Calculated properties

cubic Cd30SiSe32 [P-43m] was studied in HSE06, where its computed band gap equals 1.41 eV. monoclinic Lu6Rh8O21 [C2/c] was studied in r2SCAN, where its magnetic moment equals 0.00 μB per atom. Within r2SCAN+rVV10, Zr2As [Pnnm] (no spin) is found to have a formation energy of -1.07 eV per atom. Within r2SCAN, rhombohedral Y3AlThGe3O14 [R-3m] is found to have a bulk modulus of 211 GPa. Hg5Cd5Te2S8 [P21] was studied in HSE06, where its computed least direct gap equals 0.98 eV. Within r2SCAN+rVV10, Ba4Sc7HfZr4AsS23 [P1] is found to have a bulk modulus of 46 GPa. A dilute Cu solute in VW2Mo2 [I4/mmm] was studied in r2SCAN, where its heat of solution of Cu equals 1.63 eV, its heat of solution of Cu at saturation equals 1.63 eV, its change of volume by one atom of Cu equals -0.8 Å³ and its excess of the heat at saturation over that from the element equals 0.00 eV. monoclinic LiMgZnAlS4 [Pc] was studied in r2SCAN, where its hole self-trapping energy equals 0.22 eV and its depth of the self-trapped hole's level equals 1.21 eV.